PBEsol+DMFT gives iron cobalt silicide (Fe₅CoSi₂) in P4̄m2, #115 a largest long-lived d-shell local moment in the paramagnetic state of 2.392 Bohr magnetons and a max. instantaneous d moment of 2.643 Bohr magnetons.